crystal  space group  system  theory  computed largest spacing between adjacent energy levels near the Fermi level [eV]  computed highest occupied to lowest unoccupied eigenvalue gap [eV]
Al2 Cu2 S1 Se3  C2, No. 5  Co_Cu, 12.5% Co doping  DFT-PBEsol  0.226  0.226